First-principles data

* Ba₅Ga₅Pb (P6̄m2, No. 187): linear response in PBEsol EPC constant λ 0.51